First-principles data

With r2SCAN meta-GGA, we obtain for a (021) slab of monoclinic Ga7InN8 (space group No. 8) (InGa3N4 termination above N, from the bulk band edges) a valence band maximum below the vacuum level of 5.5 eV.

With r2SCAN with HSE06 band edges, we obtain for Be at the B position in calcite-type scandium borate (remark: further charges may be stable) an unpaired electron count at charge 0 of 1 and an unpaired electron count at charge -1 of 0.00.

Calculations on Ag vacancy (V(Ag)) diffusion in orthorhombic ScNiAg2F7 (space group No. 44) (ion charge: 1, path: the easiest) with HSE06 on a learned potential's paths yield a migration barrier of 0.16 eV.

Calculations on a neutral missing Fe atom in hexagonal Laves phase Fe2Nb (2a position, fractional coordinates 0, 0, 0, iron-rich environment) with r2SCAN meta-GGA yield an E_f of 2.1 eV.

With r2SCAN meta-GGA, we obtain for the (110) surface of GdVO4 (space group I41/a) (ending in half a plane of O over half a plane of O and GdV) an occupied surface-state energy relative to the VBM of 0.46 eV and a directionally averaged tensile surface stress of 1.2 N/m.

With r2SCAN meta-GGA, we obtain for a (201) slab of tetragonal Be2Y2GeO7 (space group No. 113) (2 O termination above O) a theoretical forbidden gap width at the crystal surface of 4.36 eV.

With r2SCAN with HSE06 band edges, we obtain for Ge at the As position in orthorhombic zinc monoarsenide (space group No. 61) a charge-state transition level (0/-1) referenced to the VBM of 0.01 eV and a charge-state transition level (0/-1) under the CBM of 0.90 eV.

With r2SCAN meta-GGA, we obtain for the (010) surface of V3GeC (space group Cmcm) (ending in half a plane of Ge over Ge) a vacuum work function of 5.1 eV.

With r2SCAN+rVV10 with HSE06 band edges, we obtain for Bi vacancy in YBiSe3 (space group P21/m) (in the growth that favours it most) an E_f(q = +1, E_F = E_VBM) of 1.07 eV, an E_f(q = 0, E_F = E_VBM) of 2.12 eV, an E_f(q = -1, E_F = E_VBM) of 2.36 eV and an E_f(q = -3, E_F = E_VBM) of 4.09 eV.

Calculations on the (10-12) surface of Hf2ZrC3 (space group P-3m1) (ending in Hf2ZrC3 over Hf2ZrC3) with r2SCAN meta-GGA yield a vacuum work function of 4.1 eV.

With r2SCAN meta-GGA, we obtain for a (011) slab of orthorhombic RbF·H2O (space group No. 62) (H termination above O, H and Rb) a surface energy σ of 0.2 J/m2.

With r2SCAN meta-GGA, we obtain for a (110) slab of orthorhombic Al8Fe2La (space group No. 55) (a half layer of Al termination above Al) a vacuum work function of 4.0 eV.